DFT results

- Zn at the Rh(111)/TiN(111) coincidence interface with N-terminated TiN, most stable site, one solute atom per 1.00 nm², matched at 16:13 surface cells, rotated by 13.9°, TiN strained by -0.4% and -0.4%: r²SCAN (remark: an idealized interface, with no sites tried inside the TiN) distance from the Zn solute to the nearest N atom 2.31 Å, distance from the Zn solute to the nearest Rh atom 2.58 Å, Bader charge of the Zn solute 0.68 e, V_Voronoi of the Zn solute 13.0 Å3
- IrO2(110)-supported Cu_6 cluster (bare support), lowest form found, unreacted with the surface: RPBE (remark: the same calculation in r2SCAN+rVV10 missed its lab check; the thin slab distorts) energy per metal atom referenced to the bulk phase of the metal 0.33 eV, cohesive energy per atom of the adsorbed cluster, including its bonding to the surface, vs. free atoms (positive = bound) 2.71 eV, reaction energy for dissociation into adsorbed fragments of 4 and 2 atoms -0.13 eV, reaction energy for dissociation into adsorbed fragments of 3 and 3 atoms 0.50 eV
- HfSiO4 (I41/amd), interstitial Ag, in the growth that favours it most, with chemical potentials relative to the elements of 0 eV for Ag: r²SCAN with HSE06 band edges (remark: a lower state may be missing; an unsure finite-size correction; not checked against measurements) formation energy (charge +3, Fermi level at VBM) 0.02 eV
- ordered Hf0.5Zr0.5O2 (Pc), substitutional Ti on the Hf site adjacent to substitutional F on the O site, polar orthorhombic phase, Hf and Zr in alternate (001) planes, charge 0, spin 1/2, on the O site with 2 Hf and 1 Zr at a mean 2.11 Å, about C1 symmetry, nucleus: Zr with 7 O at 2.04 to 2.25 Å, 3.35 Å from the atom with the most spin: HSE (remark: hardly checked against measurements for such a metal; the isotropic part is numerically unsure by about 3 MHz; the isotropic part lacks core polarization) isotropic component of the ⁹¹Zr hyperfine tensor -6.82 MHz
- m-ZrO2 (P21/c), clamped to the polar phase's (011) plane at 0% biaxial strain, in its own lowest orientation: GGA-PBEsol (remark: not checked against measurements) relative energy with respect to the ferroelectric Pca2_1 film 51.5 meV per formula unit
- Cl on O's site in amorphous In-Ga oxide (In:Ga = 3:1), mean over sites: HSE06 (relaxed in HSE06) (remark: a learned potential made the glass; not checked against measurements; some sites trap no further electrons; some of its traps are shallow in r2SCAN, and may ionise in a larger cell) (+/−) transition level below the conduction band -0.87 eV
- Aurivillius-phase SrBi2Ta2O9 (Cmc2_1), interstitial Cr atom: r²SCAN with HSE06 band edges (remark: a lower state may be missing; a further charge may be stable) highest thermodynamically stable charge state 6 e, minimum stable charge state 0.00 e
- the reaction (MeCp)* + O* → cyclo[C(CH2)CHCHCHCH]* + OH* on Rh(100): r²SCAN+rVV10//rev-vdW-DF2 (remark: the same calculation in rev-vdW-DF2 missed its lab check) activation energy E_a (reference: reactants adsorbed separately) 0.80 eV